DFT results

When YSbO₄ in I4₁/a, no. 88 is calculated with HSE, the calculated Eg (direct) is 4.541 eV.
When AgScY in I4mm, no. 107 is calculated with r²SCAN, the formation energy per atom is -0.15 eV/atom.
When Zn₂AgBa in R3̄m, no. 166 is calculated with GGA-PBEsol, the formation energy per atom is -0.18 eV/atom.
We ran TM on La3MgN in P4/mmm and found that its near-Fermi-level density of states (DOS, window half-width ≈ 0.2 eV) is 0.951 states/eV per atom.